Q: What does DFT-HSE06 give for Al substituting for Ti in TiS (P-6m2) (1 in 18)?
A: The density of states within about 0.4 eV of the Fermi energy is 0.170 states/eV per atom.

Task: estimate the HISS+SOC result for the (001) surface of Ta2Ru (I4/mmm) (19.3 Å film).
Answer: theoretical band gap 0.00 eV

Task: estimate the DFT (LDA) result for Fe2Co2PtNi (P-3m1).
Answer: net spin moment 1.64 μ_B/atom

Q: What does DFT-PBEsol give for monoclinic In3GaTe3Se (Cm, monoclinic)?
A: The formation energy per atom is -0.30 eV atom⁻¹.

Task: estimate the DFT-r2SCAN result for a neutral hafnium-site vacancy (VHf) (site 2 of 5) in triclinic Hf8C3N3 (P-1, triclinic) (28-atom cell).
Answer: density of states within about 0.4 eV of the Fermi energy 0.354 states/eV per atom

Task: estimate the DFT-HSE06 result for iridium on the silicon site (IrSi) in stishovite (silicon dioxide) (P4_2/mnm, tetragonal) (1 in 16).
Answer: lattice parameter along the a axis 4.202 Å, lattice parameter c 2.696 Å, average nearest-neighbor distance at the 6-coordinate dopant site 1.931 Å and relative change in mean atomic volume 2.360 %

Task: estimate the DFT-r2SCAN result for monoclinic FeCo6Ga3(010) (P2_1/m, monoclinic) (8.0 Å film).
Answer: net spin moment 1.19 μ_B/atom

Q: What does PET-MAD-S 1.6+D3(BJ) (machine-learned potential) give for trigonal NaLi2LaP2(11-20) (P-3m1, trigonal) (10.7 Å film)?
A: The surface energy σ is 1.19 J m-2.

Q: What does DFT-HSE06 give for tetragonal Co4AgAl5(110) (P4/mmm, tetragonal) (4.0 Å film)?
A: The density of states within about 0.2 eV of the Fermi energy is 0.385 states/eV per atom.

Task: estimate the DFT-r2SCAN result for tetragonal Y4In3GaAl8 (I4/mmm, tetragonal).
Answer: density ρ 5.013 g/cm³, average nearest-neighbor distance ⟨dNN⟩ 3.018 Å, lattice parameter along the a axis 8.707 Å, lattice parameter c 8.612 Å, average distance from Ga to its 12 nearest neighbors 3.022 Å and average distance from In to its 12 nearest neighbors 3.083 Å

Task: estimate the HISS result for a slab cut parallel to the (010) plane of Al5P3As2 (about 8 Å thick ({110} on the underlying cubic axes), with N for the outermost As).
Answer: theoretical band gap 2.33 eV

Task: estimate the DFT-r2SCAN result for a neutral iron-site vacancy (VFe) in orthorhombic FeCr2O4 (iron(II) chromite) (Cmcm, orthorhombic) (42-atom cell) (remark: doubtful: the moment doesn't fit the electron count, so bands are partly filled on this k-mesh).
Answer: cell spin magnetic moment 3.345 μ_B and largest single-site spin moment (m_max) 3.712 μ_B

Q: What does DFT-PBEsol give for a neutral titanium-on-zirconium antisite defect (TiZr) in tetragonal ZrTiPd2Cu2Al2 (P-4m2, tetragonal) (32-atom cell)?
A: The density of states within about 0.4 eV of the Fermi energy is 0.474 states/eV per atom.

Task: estimate the N12 result for monoclinic CuAl11(100) (C2/m, monoclinic) (7.2 Å film).
Answer: density of states within about 0.2 eV of the Fermi energy 0.443 states/eV per atom

Q: What does r²SCAN+SOC give for a Br dopant on an As site (6-fold site) in WAs2 (tungsten diarsenide) (No. 12) (12.5% Br doping)?
A: The density of states within about 0.4 eV of the Fermi energy is 0.416 states/eV per atom.

Q: What does GAM give for tetragonal FeCoPd4(110) (P4/mmm, tetragonal) (7.6 Å film)?
A: The net spin moment is 1.12 μ_B/atom.